Compound; Space group; Method; Optical reflectivity R at 450 nm [%]; Optical reflectivity R at 550 nm [%]; Optical reflectivity R at 633 nm [%]; Optical reflectivity R at 650 nm [%]
ordered Hf₀.₅Ti₁.₅BiAs; P3m1, No. 156; r2SCAN; 53; 48; 47; 48
CrAgAl₂; P4/mmm, No. 123; r2SCAN; 51; 53; 49; 49
BaPd4Ga8; I4/mmm; r2SCAN; 59; 62; 61; 61
Mn3Fe; Cmmm; r2SCAN; 59; 61; 58; 58
LaIr₂PdAl₄; R3̄m, No. 166; r2SCAN; 49; 55; 55; 56
Ca₂Au₃Zn₄Sn; P4̄m2, No. 115; r2SCAN; 66; 71; 66; 65
TaRu₂Zn; Fm3̄m, No. 225; r2SCAN; 48; 52; 50; 50
BaCu₅In; I4̄m2, No. 119; r2SCAN; 50; 54; 68; 70
Ba2Pt4ZnAs3; P-4m2; r2SCAN; 34; 49; 50; 50
Ca8AgIn2; C2/m; r2SCAN; 55; 55; 59; 61
La₅BiTe₄; I4/mmm, No. 139; r²SCAN+rVV10; 22; 22; 24; 24
MgPd₆As₂; C2/m, No. 12; r2SCAN; 46; 49; 54; 56
Ag8As; I4/mmm; r2SCAN; 66; 69; 73; 73
Mg₅Rh₃; Cmmm, No. 65; r2SCAN; 50; 60; 63; 63
Ca₂Ag₃ZnGa₄; P4̄m2, No. 115; r2SCAN; 55; 71; 71; 73
Ba₂MgAu₃Sb₄; P4̄m2, No. 115; r²SCAN+rVV10; 46; 46; 42; 41
Ca₃Ag₂Au₉; Immm, No. 71; r2SCAN; 47; 59; 67; 69
Sc₅Ir₄Sn; P4/mmm, No. 123; r2SCAN; 40; 53; 62; 62
Tc₃NiP₄; Pm, No. 6; r2SCAN; 44; 48; 49; 50
Ni₂CoGe; I4/mmm, No. 139; r2SCAN; 57; 63; 65; 65
Y2Rh4Pt2B; I4/mmm; r2SCAN; 55; 56; 51; 50
MoFeRh₂; I4/mmm, No. 139; r2SCAN; 65; 62; 64; 64
Zr₄AlSi; I422, No. 97; r2SCAN; 52; 50; 51; 51
Zr2Be2Tl; Cmmm; r2SCAN; 51; 51; 50; 50